Calculated properties

Within HSE06 on r2SCAN+rVV10 geometries, HfO$_2$:Sr (6.25 cat%) in the monoclinic P21/c phase with compensating V_O on 3.12% of sites (fully relaxed, single Hf$_{30}$Sr$_2$O$_{62}$ SQS) (remark: not checked against measurements) is found to have a calculated band-gap energy (counting any defect levels) of 5.08 eV.